DFT results

clean Ru(0001) compared with amorphous SiO₂ with an OH density of 4.1 nm⁻², initial uptake of RuO4 after the inhibitor C6H6 (100 Pa; a full layer wherever it stays), precursor pressure at the surface 10 Pa
functional: transition-state theory on rev-vdW-DF2//r2SCAN+rVV10 (no better than guessing on published processes)
remark: this method missed its lab check on sticking probabilities; first steps on ideal surfaces, not a film's selectivity; one patch of a glass that a learned potential made; the limits are for a further step that takes 1 s or no time; the slab has a lower form; this approach missed its lab check on selectivity; uptake on Ru(0001) may be too high
lower limit of log10 of the uptake-rate ratio Ru(0001)/SiO₂ at 150 °C: 12.2
maximum log10 ratio of uptake rates, Ru(0001) over SiO₂, at 150 °C (upper bound): 24.7